Formula & Case & Theory & Remark & Transition state energy (E$_{TS}$) with respect to the isolated neutral DB, gaseous H$_{2}$ and a hole at the Al$_{0.25}$Ga$_{0.75}$N valence band edge [eV] \\
\hline
•N=Si2 center near the Si$_{3}$N$_{4}$ interface with polar Al$_{0.25}$Ga$_{0.75}$N surfaces & 2.7 Å into the amorphous Si3N4 from interface 1, the metal face, (0001), of Al0.25Ga0.75N against Si3N4, total charge +1, reaction: among the atoms of N-H + H on an anion, a step that breaks Al-H, N-H and N-H and forms H-H and N-H & DFT (r2SCAN) & one path at one site in one model; a more direct path may be much lower; not checked against measurements & -1.20 \\